First-principles data

We ran PBE0-D3(BJ)//ωB97X-D3(BJ) on the gas-phase dissociative electron attachment e⁻ + V(iPr)Cl3 → V(iPr)Cl2⁻ (rearranged) + Cl (remark: not checked against measurements) and found that its thermochemical reaction threshold ΔE(0 K) is 1.45 eV.

When a freestanding 1.75-nm-thick (100)-oriented thin film of W (Im-3m, No. 229) (11 atomic layers, 300 K, current along [001]) is calculated with PBEsol on rescaled r²SCAN geometries (remark: not checked against measurements), the Sharvin conductance per unit width with E_F shifted by -0.2 eV is 18.1 G₀/nm, the Sharvin conductance per unit width with E_F shifted by -0.1 eV is 16.5 G₀/nm, the Sharvin conductance per unit width with E_F shifted by +0.1 eV is 17.0 G₀/nm and the Sharvin conductance per unit width with E_F shifted by +0.2 eV is 17.1 G₀/nm.

We ran r²SCAN+rVV10//rev-vdW-DF2 on the reaction MoH2Cp2* → MoH2(cyclo[CCHCHCHCH])(Cp)* + H* on Mo(110) precovered with 11.4 NH per nm² (1.75 nm² cell) (remark: the same calculation in rev-vdW-DF2 missed its lab check on clean surfaces' barriers; it may split as it lands; the layer rearranges into a higher form than its reference, and a lower one may exist; the barrier may be too low, as DFT didn't follow the whole path) and found that its intrinsic activation energy of the surface step, from the adsorbed reactant is 1.52 eV.

We ran hybrid DFT (HSE06) on Al-site Mg (Mg(Al)) in wurtzite AlN (remark: the host's gap may be too narrow; not checked against measurements) and found that its charge-state transition level (0/−1) referenced to the VBM is 0.67 eV and its charge-state transition level (0/−1) under the CBM is 4.92 eV. Experiment gives AlN (P63mc) a defect level above the valence band of 510 meV, or 0.51 eV (for Mg, acceptor, approximate value, optical and electrical measurements). Experiment gives AlN (wurtzite, P63mc) a defect level above the valence band of 0.51 eV (for Mg, acceptor).

When the reaction Si3H8(g) + H* → Si2H5* + SiH4(g) (exchange with a surface group; the molecule's Si atom gives one of its own H atoms to the leaving group, and takes the surface's) at a surface Ge atom on H-covered Ge(110) (1.36 nm² cell) is calculated with ωB97M-V//r²SCAN+rVV10 with a CCSD(T) cluster correction (remark: not checked against measurements), the activation barrier from the adsorbed state is 1.83 eV, the saddle-point energy relative to the separated reactants is 1.39 eV, the activation energy of the reverse reaction starting from the adsorbed products is 2.17 eV and the E_a,overall incl. desorption (largest energy increase from any state to a later one) is 1.83 eV.

When an O atom (bonded to 1 Ga and 3 Zn; 2.91 Å from the defect) at an O vacancy holding one H (charge +1; as H on metal; the missing O was bonded to 1 In and 2 Zn; nearest metals Zn at 1.5 Å, Zn at 1.6 Å, In at 2.5 Å, Ga at 2.9 Å and Zn at 3.4 Å) in InGaZnO4 (amorphous, low density, 5.53 g/cm³) is calculated with DFT (r2SCAN) (remark: such values missed their lab check; a learned potential made the glass), the C_Q (e²qQ/h) of ¹⁷O is 1.55 MHz and the EFG asymmetry parameter η is 0.62.

When an interstitial Co in porous organosilicate glass (SiCOH) (methyl:Si ratio 2:3) (charge +2, mean over cells' lowest sites) is calculated with DFT (r2SCAN) (remark: this method missed its lab check; the glass is a bond-switching model), the distance between Co and the closest atom is 2.03 Å.

When layered hexagonal (held flat) AlN with In on 33.3% of the cation sites (clamped to the wurtzite phase's (0001) plane at -1% biaxial strain, one quasi-random Al32In16N48 cell) is calculated with r²SCAN+rVV10, the V/N_cation is 22.58 Å3, the c/a ratio is 1.577 and the (σ_xx + σ_yy)/2 with z along the plane normal, tensile positive is -28.2 GPa.

When the reaction [TeO(OH)5]⁻ + H2O2 ⇌ [TeO(HO2)(OH)4]⁻ + H2O in aqueous solution (ligand, in any protonation state: peroxide) is calculated with LC-ωPBE-D3(BJ)/SMD//B3LYP-D4 with no outer waters (remark: not checked against measurements, and ωB97M-V/SMD's mean absolute error on binding constants is 8.1 log units), the decimal logarithm of the equilibrium constant K at 25 °C is -1.0.

We ran RPBE + transition-state theory with a kT/h prefactor on a threefold-coordinated Si atom bonded to two Ge and one O close to the interface between a HfO2/SiO2 bilayer and Si0.75Ge0.25(001) epitaxially strained to Si (0.4 Å into the Si0.75Ge0.25 from interface 4, the lower (001) face of Si0.75Ge0.25 against SiO2, total charge 0, reaction: Si-H → H in one of that atom's back bonds) (remark: one path at one site in one model; the same calculation in HSE06 missed its lab check) and found that its base-10 logarithm of the zero-point-corrected forward rate in s⁻¹ at 125 °C is -7.5 and its base-10 logarithm of the zero-point-corrected forward rate in s⁻¹ at 400 °C is 1.1.

When a freestanding 0.7-nm-thick (10-10)-oriented thin film of Ru (P6_3/mmc, No. 194) (6 atomic layers, both faces Ru-terminated and cut 0.78 Å above the next layer, with 8.7 H atoms/nm² adsorbed in an ordered layer on the top face, 300 K, current along [0001]) is calculated with DFT (r2SCAN) (remark: not checked against measurements; magnetic here, unlike the bulk, perhaps spuriously; functionals differ widely on its moments), the width-normalised Sharvin conductance G_Sh/W is 9.07 G₀/nm, the conductance per unit cross-section in the ballistic limit is 0.999 ×10¹⁵ S/m², the conductance per unit cross section relative to bulk in the ballistic limit is 0.595, the fraction of bulk conductivity at the same constant scattering time is 0.342, the ratio of majority-spin to total ballistic conductance is 54 % and the ballistic conductance normalized to the clean-film value in the same crystallographic direction is 0.882.

We ran RPBE//r²SCAN+rVV10 on the etch step (*O)3GeF + HF(g) + H2O(g) → (*O)2GeF2 + *OH + H2O(g) (HF breaking the Ge-O back bond, with H2O as the proton's relay; Ge in place of the reacting Si atom) on hydroxylated α-cristobalite SiO2(101) (4.9 OH/nm², single silanols) (1.63 nm² cell) (remark: r2SCAN+rVV10 missed its lab check on barriers; a barrierless path may exist; a higher saddle may lie on the way; a lower path may exist; the saddle covers only a later part of the step) and found that its energy barrier from the adsorbed reactants to the transition state is 1.25 eV and its relative TS energy (separated reactants = 0) is 0.47 eV.